Computed values

Within DFT-r2SCAN, IrFeTi₂Sb₂ (I4̄2d) is found to have a shear modulus of 68 GPa and a Young's modulus of 174 GPa.

Al₈Cu₄Ca (I4/mmm) was studied in r2SCAN+rVV10, where its volume equals 15.0 Å³ per atom.

Within r2SCAN+rVV10, brannerite-type V₂MnO₆ (C2/m) is found to have a density of 4.28 g/cm³, an energy above competing phases of -12 meV/atom and a cohesive energy of 5.88 eV/atom.

spinel Cr₄InAgS₈ was studied in DFT-r2SCAN, where its elongation of the equilibrium shape equals 1, its flatness of the equilibrium shape equals 1, its share of the equilibrium shape on its main form of face equals 58 %, its mean surface energy of the equilibrium shape equals 0.675 J/m², its formation energy of a 5 nm particle equals -0.846 eV per atom and its sphericity of the equilibrium shape equals 0.91.

Within DFT-PBEsol, Ir₃Si₂ (P3̄m1) is found to have a shear modulus of 114 GPa and a Young's modulus of 300 GPa.

Within DFT-r2SCAN, the (001) NbGe surface (Pnma) is found to have a surface energy of 1.07 J/m².

Within HSEsol, ScCsP₂S₇ (C2) is found to have a formation energy of -0.99 eV per atom.

Within DFT-r2SCAN, WHg₇Tl₁₆Te₁₆ (P1) is found to have a formation energy of -0.23 eV per atom.

The (111) surface of UMoC2 (Pnma) was studied in DFT-r2SCAN, where its surface energy equals 2.33 J/m².

Within r2SCAN+rVV10, Ti₅As₃ (Pnma) is found to have a shear modulus of 62 GPa and a Young's modulus of 164 GPa.

Within RPBE, Nd₅TlSe₄ (I4/m) is found to have an adsorption energy of N by RPBE of -0.31 eV.

Within DFT-r2SCAN, the (101̄0) TiZrHf₆ surface (P6̄m2) is found to have a surface energy of 2.00 J/m².